First-principles data

SiO2(101) surface in the α-cristobalite phase with a silanol number of 4.9 OH/nm² (single silanols), etch step (*O)2HfF2 + H2O(g) → (*O)HfF2(OH) + *OH (H2O breaking the Hf-O back bond; once the site has reacted with 1 HF; Hf in place of the reacting Si atom; the site also has a dative bond to *OH), supercell cross-section 1.63 nm² by rev-vdW-DF2//r2SCAN+rVV10 (remark: r2SCAN+rVV10 missed its lab check on barriers) → activation barrier relative to the adsorbed reactants 0.92 eV, ΔE‡ measured from the separated reactants 0.02 eV, activation energy E_a of the reverse reaction from an intermediate 0.02 eV
amorphous In-Ga-Zn oxide (In:Ga:Zn = 1:4:1), O atom (bonded to 2 Ga and 1 Zn; to 3 Ga without the defect; 2.55 Å from the defect) at an O vacancy (charge +2; the missing O was bonded to 1 In and 2 Ga; nearest metals Ga at 1.7 Å, Ga at 2.1 Å, In at 2.8 Å, Zn at 3.0 Å and Ga at 3.4 Å) by r2SCAN (remark: such values missed their lab check; a learned potential made the glass) → ¹⁷O quadrupole coupling C_Q (eQV_zz/h) 4.40 MHz, EFG asymmetry parameter η 0.46
bare Ru(0001), N atom (in C8H20N2Si; bonded to 2 C and Si) of reacted SiH2(NEt2)2 (split into C8H20N2Si (on Ru) and 2 × H (on Ru)), coverage 0.63 per nm² by PBEsol ΔSCF on r2SCAN+rVV10 geometries (remark: not checked against measurements; other products may be lower) → core-level N 1s binding-energy shift (relative to N bonded to 2 C and Si in gaseous SiH2(NEt2)2, after adding the adsorbate-free surface's work function) -0.32 eV
low-density amorphous InGaZnO4 (5.53 g/cm³), O atom (bonded to 2 In and 1 Zn; to 2 In, 1 Ga and 1 Zn without the defect; 1.74 Å from the defect) at interstitial H (charge -1; as a hydroxyl; nearest metals In at 2.5 Å, Ga at 2.6 Å, In at 2.8 Å, In at 2.8 Å and Zn at 2.9 Å) by HSE06 on r2SCAN geometries (remark: such values missed their lab check; a learned potential made the glass; it may ionize in a larger cell; metals trap two of the electrons, and in HSE06 such forms are almost never as stable as charge +1) → ¹⁷O quadrupole coupling C_Q (eQV_zz/h) 3.50 MHz
bare monoclinic HfO2(-111), C atom (bonded to O and 2 C, and to O of the surface) of intact adsorbed acetylacetone (enol), coverage 0.76 per nm² by HSE06 ΔSCF on r2SCAN+rVV10 geometries (remark: its lab check passed, but had no case like this; at best metastable, as a reacted form is lower) → BE(C 1s) relative to E_vac of the surface prior to adsorption (single-line experimental calibration) 293.59 eV
BH2N(CH3)2/Mo(110) by rev-vdW-DF2 → shortest B–Mo bond length between adsorbate and surface 2.32 angstrom, shortest H–Mo bond length between adsorbate and surface 1.93 angstrom, shortest N–Mo bond length between adsorbate and surface 2.28 angstrom, intra-adsorbate B–H bond length 1.29 angstrom, intra-adsorbate B–N bond length 1.51 angstrom, r_max(N–C), adsorbate-internal bonds 1.48 angstrom
corundum (Al2O3), Mg at an interstitial site, chemical potentials referenced to the elemental phases by HSE06 (remark: a lower state may be missing; not checked against measurements) → defect formation energy at mid-gap 2.42 eV, ground-state defect charge for E_F − E_V = E_g/2 2 e, formation energy in the +2 charge state with the Fermi level at the valence band maximum -5.69 eV, formation energy in the +1 charge state with the Fermi level at the valence band maximum 2.01 eV, formation energy in the 0 charge state with the Fermi level at the valence band maximum 9.81 eV